Computed values

## W3Mo2Ru (space group Amm2, No. 38)
r²SCAN results
mean interatomic distance between ruthenium and its 8 nearest neighbouring atoms: 2.743 Å